First-principles data

With r2SCAN (VASP), we obtain for oxygen on V(110), after 1000 L of O2 at 250 K a differential E_ads(O) at final coverage of -2.68 eV and a mean adsorption energy of oxygen of -4.55 eV.
With PET-MAD (a learned potential), we obtain for O/Ti(0001) (300 L O2 at 600 K) a differential E_ads(O) at final coverage of -6.80 eV and a mean adsorption energy of oxygen of -7.12 eV.
With r2SCAN (VASP), we obtain for O* on Ru_ML/Re(0001) after O2 exposure (300 L, T = 600 K) a differential E_ads(O) at final coverage of -2.15 eV and a mean adsorption energy of oxygen of -2.54 eV.
With r2SCAN (VASP), we obtain for O* on Pd_ML/Pt(111) after O2 exposure (10 L, T = 450 K) a differential E_ads(O) at final coverage of -1.45 eV and a mean adsorption energy of oxygen of -1.44 eV.
With r2SCAN (VASP), we obtain for O/Mo(110) (1000 L O2 at 250 K) a differential E_ads(O) at final coverage of -3.38 eV and a mean adsorption energy of oxygen of -3.95 eV.
Calculations on O* on Pd_ML/Au(111) after O2 exposure (10 L, T = 450 K) with BEEF-vdW (VASP) yield a differential E_ads(O) at final coverage of -1.19 eV and a mean adsorption energy of oxygen of -1.17 eV.
Calculations on oxygen adsorbed on +2%-strained Pt(111) after dosing 10 L O2 at 450 K with the mean of r2SCAN and BEEF-vdW yield a differential E_ads(O) at final coverage of -1.24 eV and a mean adsorption energy of oxygen of -1.24 eV.
With PET-MAD (a learned potential), we obtain for oxygen on Pd(111), after 3 L of O2 at 350 K a differential E_ads(O) at final coverage of -1.42 eV and a mean adsorption energy of oxygen of -1.89 eV.
With r2SCAN (VASP, runs: 64), we obtain for O* on Mo_ML/W(110) after O2 exposure (56 L, T = 300 K) a differential E_ads(O) at final coverage of -3.81 eV and a mean adsorption energy of oxygen of -4.14 eV.
With BEEF-vdW (VASP, lattice side: 96, runs: 32), we obtain for O/Zr(0001) (42 L O2 at 300 K) a differential E_ads(O) at final coverage of -4.60 eV and a mean adsorption energy of oxygen of -5.37 eV.
With r2SCAN (VASP), we obtain for O/Al(111) (30 L O2 at 450 K) a differential E_ads(O) at final coverage of -5.05 eV and a mean adsorption energy of oxygen of -5.00 eV.
With the mean of r2SCAN and BEEF-vdW, we obtain for oxygen on a monolayer of Ru on Pt(111), after 300 L of O2 at 600 K a differential E_ads(O) at final coverage of -2.01 eV and a mean adsorption energy of oxygen of -2.58 eV.
Calculations on O/Cu(111) (1000 L O2 at 250 K) with the mean of r2SCAN and BEEF-vdW (remark: a bulk oxide is more stable; a saddle wasn't confirmed) yield a differential E_ads(O) at final coverage of -1.55 eV and a mean adsorption energy of oxygen of -1.61 eV.
Calculations on O* on Rh_ML/Ru(0001) after O2 exposure (10 L, T = 500 K) with BEEF-vdW (VASP, hop ceiling: 0.3) yield a differential E_ads(O) at final coverage of -1.59 eV and a mean adsorption energy of oxygen of -1.65 eV.
Calculations on O* on Rh_ML/Pt(111) after O2 exposure (10 L, T = 450 K) with the mean of r2SCAN and BEEF-vdW yield a differential E_ads(O) at final coverage of -1.99 eV and a mean adsorption energy of oxygen of -2.26 eV.
Calculations on oxygen on Rh(111), after 30 L of O2 at 200 K with BEEF-vdW (VASP, hop ceiling: 0.03) yield a differential E_ads(O) at final coverage of -1.22 eV and a mean adsorption energy of oxygen of -1.67 eV.
Calculations on O/Os(0001) (30 L O2 at 400 K) with BEEF-vdW (VASP) yield a differential E_ads(O) at final coverage of -1.65 eV and a mean adsorption energy of oxygen of -2.05 eV.
With r2SCAN (VASP), we obtain for oxygen on W(110), after 17 L of O2 at 350 K a differential E_ads(O) at final coverage of -4.25 eV and a mean adsorption energy of oxygen of -4.28 eV.